Calculated properties

the gas-phase dissociative ionization e⁻ + MoO2(NH2)(iPr-amd) → MoO2(NH2)⁺ + iPr-amd + 2 e⁻, iPr-amd: N,N'-diisopropylacetamidinato; r²SCAN-D4//ωB97X-D3(BJ) (remark: not checked against measurements); reaction threshold energy from thermochemistry at 0 K: 12.15 eV
diamond(001) (2×1), H-covered apart from the site, reaction H2O(g) → OH* + H* (dissociative adsorption) at the two atoms of one dimer (bare C and bare C), 1.01 nm² cell; transition-state theory on r²SCAN+rVV10 (remark: this method missed its lab check on barriers); log10 of the reaction rate per free site in s⁻¹ from the gas at 1 Torr and 700 °C: -0.8; log10 of the reaction rate per free site in s⁻¹ from the gas at 1 Torr and 900 °C: -0.2; log10 of the reaction rate per free site in s⁻¹ from the gas at 1 Torr and 1100 °C: 0.3; common logarithm of the rate constant in s⁻¹ for the adsorbed reactant to cross the barrier at 700 °C: 6.3